HfNb2Re3 [P4/mmm] / r²SCAN / resistivity–mean free path product along the worst axis 10.6 ×10⁻¹⁶ Ω m²
Sn6GaMg5 [Cmmm] / r²SCAN / resistivity–mean free path product along the worst axis 14.5 ×10⁻¹⁶ Ω m²
GaPdSr [P63/mmc] / r²SCAN / resistivity–mean free path product along the worst axis 19.8 ×10⁻¹⁶ Ω m²
La4Ag3Au [Pm] / r²SCAN / resistivity–mean free path product along the worst axis 32.7 ×10⁻¹⁶ Ω m²
Bi2Pd9Ca [P4/mmm] / r²SCAN / resistivity–mean free path product along the worst axis 34.3 ×10⁻¹⁶ Ω m²
SnGaAg6 [P4/mmm] / r²SCAN / resistivity–mean free path product along the worst axis 9.82 ×10⁻¹⁶ Ω m²
In6LaCa [P4/mmm] / r²SCAN / resistivity–mean free path product along the worst axis 13.5 ×10⁻¹⁶ Ω m²
Sn4Cu2TiZr [P4mm] / r²SCAN / resistivity–mean free path product along the worst axis 20.6 ×10⁻¹⁶ Ω m²
Zn9Au2Sr3 [Immm] / r²SCAN / resistivity–mean free path product along the worst axis 22.6 ×10⁻¹⁶ Ω m²
Ca2AgGe [P4/mmm] / r²SCAN / resistivity–mean free path product along the worst axis 34.3 ×10⁻¹⁶ Ω m²
In3ZnY4 [P4/mmm] / r²SCAN / resistivity–mean free path product along the worst axis 33.8 ×10⁻¹⁶ Ω m²
SnInAg2 [P4/mmm] / r²SCAN / resistivity–mean free path product along the worst axis 11.0 ×10⁻¹⁶ Ω m²
TiIr2Pd [P4/mmm] / r²SCAN / resistivity–mean free path product along the worst axis 12.8 ×10⁻¹⁶ Ω m²
ZnCu6Y2 [P-3m1] / r²SCAN / resistivity–mean free path product along the worst axis 13.1 ×10⁻¹⁶ Ω m²
La4RuCu3 [P4/mmm] / r²SCAN / resistivity–mean free path product along the worst axis 21.1 ×10⁻¹⁶ Ω m²
Ta3HfN6 [P21/m] / r²SCAN / resistivity–mean free path product along the worst axis 97.6 ×10⁻¹⁶ Ω m²
OsZnYb2O6 [C2/m] / r²SCAN / resistivity–mean free path product along the worst axis 397 ×10⁻¹⁶ Ω m²
Au2V2Ta [I4/mmm] / r²SCAN / resistivity–mean free path product along the worst axis 26.4 ×10⁻¹⁶ Ω m²
AlZnPd2Sc4 [R-3m] / r²SCAN / resistivity–mean free path product along the worst axis 13.2 ×10⁻¹⁶ Ω m²
Ir2VTi [P4/mmm] / r²SCAN / resistivity–mean free path product along the worst axis 11.1 ×10⁻¹⁶ Ω m²
Cu9Ca2Sr [R-3m] / r²SCAN / resistivity–mean free path product along the worst axis 17.6 ×10⁻¹⁶ Ω m²
Ga5Zn4Ag [C2/m] / r²SCAN / resistivity–mean free path product along the worst axis 13.9 ×10⁻¹⁶ Ω m²
CuCo3Hf8 [C222] / r²SCAN / resistivity–mean free path product along the worst axis 28.1 ×10⁻¹⁶ Ω m² / transport spin polarization -16 %
Ag8Zn2In [C2/m] / r²SCAN / resistivity–mean free path product along the worst axis 11.7 ×10⁻¹⁶ Ω m²
Ti3SiC [Pnma] / r²SCAN / resistivity–mean free path product along the worst axis 39.6 ×10⁻¹⁶ Ω m²
AlGa3Y4 [Pmm2] / r²SCAN / resistivity–mean free path product along the worst axis 38.1 ×10⁻¹⁶ Ω m² / transport spin polarization 28 %
YZn5Ga2 [Immm] / r²SCAN / resistivity–mean free path product along the worst axis 18.6 ×10⁻¹⁶ Ω m²
Sc2Y2CSb2 [I4/mmm] / r²SCAN / resistivity–mean free path product along the worst axis 25.4 ×10⁻¹⁶ Ω m² / transport spin polarization 19 %
Ir2RhMg5 [Pbam] / r²SCAN / resistivity–mean free path product along the worst axis 44.5 ×10⁻¹⁶ Ω m²
Pd6NiTa2 [Fmmm] / r²SCAN / resistivity–mean free path product along the worst axis 21.9 ×10⁻¹⁶ Ω m²
VWNiIr [Pmmm] / r²SCAN / resistivity–mean free path product along the worst axis 9.92 ×10⁻¹⁶ Ω m²
PtNi2Sc5 [I4/mcm] / r²SCAN / resistivity–mean free path product along the worst axis 27.9 ×10⁻¹⁶ Ω m²